DFT results

With r²SCAN on r²SCAN+rVV10 geometries, we obtain for a surface O atom (bonded to 2 Al, and to Zr of the adsorbate; accepting an H bond from O; level with the adsorbate-free surface's top heavy atom) beside the adsorbed product of the step O-H* + Zr(NEtMe)4 → O-Zr(NEtMe)3* + HNEtMe on hydroxylated α-Al$_{2}$O$_{3}$(0001) slab carrying 15.3 bridging OH groups per square nanometer of surface (coverage 0.73 per nm²) (remark: the product may have lower forms) a Bader effective charge of oxygen in the ground state of -1.52 e and a q$_{Bader}$(O) with the core hole (hole charge included) of -0.89 e.
With r²SCAN on r²SCAN+rVV10 geometries, we obtain for a surface O atom (bonded to O and 3 La; 1.4 Å below the adsorbate-free surface's top heavy atom) beside reacted SF6 (split into F4S (on La) and 2 × F (on La)) on pristine hexagonal La$_{2}$O$_{3}$(0001) (coverage 0.83 per nm²) (remark: other products may be lower; a little less sure, as it converged slowly) a q$_{Bader}$(O) with the core hole (hole charge included) of -0.46 e.
With r2SCAN, we obtain for a pair made of a F dopant on an O site and a Ca dopant on a Zr site in m-ZrO$_{2}$ (charge -1, on the O site with 3 Zr at 2.05 to 2.16 Å) a q$_{Bader}$(O) for one atom 3.1 Å from the defect center of -1.31 e, a q$_{Bader}$(O) for one atom 3.3 Å from the defect center of -1.36 e, an avg. Bader charge (2 O sites, 3.4 Å from defect center) of -1.35 e, a q$_{Bader}$(Zr) for one atom 3.5 Å from the defect center of 2.64 e, a 2-atom average QTAIM charge for the lower-valued of 2 kinds of O site 3.6 Å from the defect centre of -1.33 e and a net Bader charge of one oxygen atom located 3.6 Å from the center of the defect, for the higher-valued of 2 kinds of site there of -1.30 e.
Calculations on an O atom (bonded to H, and to 2 Pt of the surface) of intact adsorbed OH on adsorbate-free Pt (111) facet (coverage 0.94 per nm²) with r²SCAN on r²SCAN+rVV10 geometries yield a Bader effective charge of oxygen in the ground state of -0.99 e, a q$_{Bader}$(O) with the core hole (hole charge included) of -0.79 e and an increase in the adsorbate's Bader electron population with the core hole (an overestimate of the charge transfer) of 0.61.
Calculations on an O atom (bonded to O, and to N of the surface) of intact adsorbed O3 on aminated m-HfO$_{2}$(001) (3.8 μ-NH$_{2}$ nm⁻², 3.8 μ-OH nm⁻²) (coverage 0.95 per nm²) with r²SCAN on r²SCAN+rVV10 geometries (remark: the surface is metastable, as it has a lower form; at best metastable, as a reacted form is lower; a bond of the surface opens) yield a Bader effective charge of oxygen in the ground state of -0.23 e.
Calculations on a surface O atom (bonded to 2 Ta, and to Al of the adsorbate; 2.2 Å below the adsorbate-free surface's top heavy atom) beside the adsorbed product of the step O-H* + O-AlMeCl* → (O)2AlCl* + CH4 (earlier: AlMe2Cl monomer binds at O-H and loses Me as CH4) on amorphous Ta2O5 with 4.7 OH per nm² (coverage 0.79 per nm²) with r²SCAN on r²SCAN+rVV10 geometries (remark: one small patch, and a learned potential made the glass; the surface is metastable, as it has a lower form; the product may have lower forms) yield a Bader effective charge of oxygen in the ground state of -1.41 e and a q$_{Bader}$(O) with the core hole (hole charge included) of -0.85 e.
With r²SCAN on r²SCAN+rVV10 geometries, we obtain for a surface O atom (bonded to 3 In, and to Xe of the adsorbate; 0.1 Å above the adsorbate-free surface's top heavy atom) beside reacted XeF2 (split into FXe (on O) and F (on In)) on bare (111) slab of bixbyite-phase In$_{2}$O$_{3}$ (coverage 0.56 per nm²) (remark: other products may be lower) a Bader effective charge of oxygen in the ground state of -1.12 e and a q$_{Bader}$(O) with the core hole (hole charge included) of -0.75 e.
Calculations on Ag on Ga's site in beta-Ga2O3 (C2/m) (charge +2, on the Ga site with 6 O at 1.94 to 2.07 Å, atom: O with 2 Ga at 1.89 to 2.00 Å and 1 Ag at 2.02 Å, 2.0 Å from the defect) with r2SCAN yield a ground-state partial charge on oxygen from Bader analysis of -1.03 e.
With r2SCAN, we obtain for a pair made of a Ta dopant on a Hf site and an Al dopant on a Hf site in HfZrO$_{4}$ (Pc) (polar orthorhombic phase, Hf and Zr in alternate (001) planes, charge 0, atom: O with 1 Al at 2.04 Å, 2 Zr at 2.16 to 2.40 Å and 1 Ta at 2.23 Å, 2.0 Å from the defect) a ground-state partial charge on oxygen from Bader analysis of -1.39 e and an O Bader charge variation ΔQ with respect to the perfect lattice of -0.05 e.
With r²SCAN on r²SCAN+rVV10 geometries, we obtain for an O atom (in C6H13O3V; bonded to V) of the adsorbed product of the step O-VO(OiPr)2* + H → O-VO(OiPr)(OCMe2)* + H2 (earlier: VO(OiPr)3 binds at O-H and loses OiPr as iPrOH) on α-cristobalite SiO$_{2}$ (101) with silanol number α$_{OH}$ = 4.9 nm⁻² (single silanols) (coverage 0.61 per nm²) (remark: the product may have lower forms) a Bader effective charge of oxygen in the ground state of -0.85 e, a q$_{Bader}$(O) with the core hole (hole charge included) of -0.53 e, an O local magnetic moment (spin part, ground state) of -0.11 μB, an on-site spin magnetic moment μ$_{s}$ of O (XPS final state, with core hole) of -0.02 μB and an increase in the adsorbate's Bader electron population with the core hole (an overestimate of the charge transfer) of 0.22.
With r2SCAN, we obtain for an O atom (bonded to 1 Al at 1.79 Å and 1 Ta at 1.87 Å with an angle of 144°; bonded to the added Al; 2.0 Å into the amorphous Ta2O5 from the electrode's outer plane) at Al on Ti's site (0.3 Å outside the electrode's outer plane) in a stack of TiN(001)/a-Ta$_{2}$O$_{5}$/TiN(001) stack with 5.2 extra O atoms per nm² (remark: one small model of the interface) a Bader atomic charge Q$_{B}$(O) in the electronic ground state of -1.33 e and an electron gain on the core-hole atom in bands within about 1 eV of the Fermi level of 0.00.